{"formula": "CH3 adsorbed on Al-terminated RuAl(100) precovered with 1.9 chd per nm²", "case": "1.61 nm² cell, chd: 1,3-cyclohexadiene", "xc": "rev-vdW-DF2", "net QTAIM charge on the adsorbate [e]": -0.79, "adsorbate-induced work function change [eV]": 0.15, "highest adsorbate normal-mode frequency (harmonic approximation) [cm-1]": 2962}
{"formula": "Mo (molybdenum)", "sg": "Im-3m, cubic", "case": "(100) cleavage through a layer of interstitial N, 2.52 N atoms/nm² (1 per 4 primitive surface cells), charge-neutral supercell, cleaved between atomic layers 1.58 Å apart", "xc": "RPBE on rescaled r2SCAN geometries", "remark": "not checked against measurements; may be of another magnetic state", "change in relaxed cleavage energy per nitrogen atom (energy of segregation from the crystal to the cleaved surface, negative means embrittlement) [eV]": -2.69, "relative change in relaxed work of separation with respect to the pure crystal [%]": -17.9, "energy per unit cross-sectional area to cleave into two relaxed surfaces [J m-2]": 4.89}
{"formula": "the aqueous cleavage of the Ge-O bond of Ge(OH)3-OGe(OH)3 (a cluster model of GeO2) by OH⁻", "case": "1 further explicit water, etchant at 1 mol/L, associative path", "xc": "PBE0-D3(BJ)/SMD//B3LYP-D4", "remark": "this method missed its lab check; with so few waters the barrier may be far off", "ΔG‡ at 25 °C (maximum rise in G from the reactants or any prior minimum) [kJ mol⁻¹]": 33.0, "log10(k_Eyring/s⁻¹) per bond at 25 °C with 1 mol/L etchant": 7.0}
{"formula": "amorphous In-Ga-Zn oxide (In:Ga:Zn = 1:1:2)", "case": "O atom (bonded to 1 In and 2 Ga; 3.49 Å from the defect) at two interstitial H from a split H2 (charge 0; as one H on metal and a hydroxyl; the metals nearest to either H are Zn at 1.6 Å, Zn at 2.5 Å, In at 2.6 Å, In at 2.6 Å and In at 2.8 Å)", "xc": "LAK on r2SCAN geometries", "remark": "such values missed their lab check; a learned potential made the glass", "C_Q(¹⁷O) [MHz]": 5.97}